{"compound": "monoclinic ZrO2", "space_group": "P21/c", "system": "Ge on Zr's site next to Mg on Zr's site, charge -2", "method": "r²SCAN", "remark": "such values missed their lab check, which had only other elements", "initial-state Zr 3d core-level binding energy shift relative to the pristine crystal for an atom 2.8 Å from the defect center [eV]": -0.61}